Q: What does MACE-MPA-0 (machine-learned potential) give for CdMg4ZnO6 [P1]?
A: The bulk modulus is 107 GPa.

Q: What does MACE-MPA-0 (machine-learned potential) give for BaSrTiSnO<sub>6</sub> [#47]?
A: The bulk modulus is 149 GPa.

Task: estimate the PET-OMAD-S (machine-learned potential) result for W4MoN5 [Amm2].
Answer: bulk modulus 353 GPa

Q: What does PBE+D3 give for Al<sub>5</sub>GaN<sub>4</sub>AsP [#143]?
A: The bulk modulus is 128 GPa.

Q: What does PET-MAD-S 1.6 (machine-learned potential) give for Al<sub>2</sub>InGa<sub>3</sub>AsN<sub>5</sub> [#143]?
A: The bulk modulus is 158 GPa.

Task: estimate the DFT (PBEsol) result for YTh3 [Pm-3m].
Answer: bulk modulus 56 GPa

Task: estimate the PET-OMat-S (machine-learned potential) result for YInZn2Si2N6 [P1].
Answer: bulk modulus 154 GPa

Q: What does DFT (PBEsol) give for ScInO<sub>3</sub> [#161]?
A: The bulk modulus is 175 GPa.

Q: What does r2SCAN+rVV10 give for AlN [P-6m2]?
A: The bulk modulus is 108 GPa.
In the lab, AlN (wurtzite, P63mc) shows a bulk modulus of 202 GPa.

Task: estimate the SevenNet-0 (machine-learned potential) result for TiWMoNi [#216].
Answer: bulk modulus 220 GPa

Q: What does MACE-MPA-0 (machine-learned potential) give for Li<sub>2</sub>Ga<sub>2</sub>TaVS<sub>8</sub> [#12]?
A: The bulk modulus is 57 GPa.

Q: What does PET-MAD-S 1.6 (machine-learned potential) give for TaRuN [#129]?
A: The bulk modulus is 264 GPa.

Q: What does PET-MAD-S 1.6 (machine-learned potential) give for LaPtGa [#189]?
A: The bulk modulus is 83 GPa.

Q: What does PET-MAD-S 1.6 (machine-learned potential) give for ordered Ga<sub>0.8</sub>Al<sub>0.2</sub>P [#44]?
A: The bulk modulus is 79 GPa.

Q: What does PET-OMat-S (machine-learned potential) give for Sc3B5As7P [Pm]?
A: The bulk modulus is 53 GPa.

Q: What does MACE-MPA-0 (machine-learned potential) give for Pd<sub>3</sub>Pt<sub>2</sub>NiSi<sub>3</sub> [#6]?
A: The bulk modulus is 184 GPa.

Task: estimate the DFT (PBEsol) result for ordered Mg<sub>0.5</sub>Cd<sub>0.5</sub>Se<sub>0.25</sub>Te<sub>0.75</sub> [#8].
Answer: bulk modulus 40 GPa

Q: What does PET-OMAD-S (machine-learned potential) give for CuPd<sub>5</sub>P<sub>2</sub>As<sub>2</sub> [#42]?
A: The bulk modulus is 123 GPa.

Task: estimate the PET-MAD-S 1.6+D3(BJ) (machine-learned potential) result for ordered ZnSn<sub>0.5</sub>Ge<sub>0.5</sub>S<sub>3</sub> [#146].
Answer: bulk modulus 91 GPa

Q: What does SevenNet-l3i5 (machine-learned potential) give for ordered PbS<sub>0.25</sub>Se<sub>0.25</sub>Te<sub>0.5</sub> [#160]?
A: The bulk modulus is 43 GPa.

Task: estimate the r2SCAN+D3(BJ) result for Sc<sub>2</sub>AlN<sub>3</sub> [#71].
Answer: bulk modulus 230 GPa

Q: What does PET-OMat-S (machine-learned potential) give for TaTi3Si4 [Pmmm]?
A: The bulk modulus is 141 GPa.

Q: What does SevenNet-l3i5 (machine-learned potential) give for HfTiN<sub>2</sub>O [#9]?
A: The bulk modulus is 207 GPa.

Q: What does Stillinger-Weber (force field) give for zincblende zinc telluride?
A: The bulk modulus is 51 GPa.
In the lab, it shows a bulk modulus of 50.9 GPa.

Task: estimate the DFT (PBE) result for Sc<sub>2</sub>PCl<sub>3</sub> [#123].
Answer: bulk modulus 62 GPa

Task: estimate the PET-OMAD-S (machine-learned potential) result for CaCu<sub>4</sub>Pt [#187].
Answer: bulk modulus 114 GPa

Task: estimate the SevenNet-l3i5 (machine-learned potential) result for ordered CdTe<sub>0.75</sub>Se<sub>0.25</sub> [#215].
Answer: bulk modulus 36 GPa

Q: What does PET-OMat-S (machine-learned potential) give for CuZnS<sub>2</sub> [#156]?
A: The bulk modulus is 74 GPa.

Task: estimate the DFT (PBE) result for ordered Ba<sub>2</sub>Hf<sub>0.5</sub>Zr<sub>0.5</sub>SnO<sub>6</sub> [#139].
Answer: bulk modulus 145 GPa

Q: What does MACE-MPA-0 (machine-learned potential) give for Fe<sub>5</sub>Ni<sub>2</sub> [#12]?
A: The bulk modulus is 138 GPa.

Q: What does r2SCAN meta-GGA give for Zr<sub>4</sub>Ni<sub>3</sub>PdSn<sub>4</sub> [#215]?
A: The bulk modulus is 131 GPa.

Task: estimate the PET-OMAD-S (machine-learned potential) result for ordered AgAl<sub>0.75</sub>In<sub>0.25</sub> [#187].
Answer: bulk modulus 90 GPa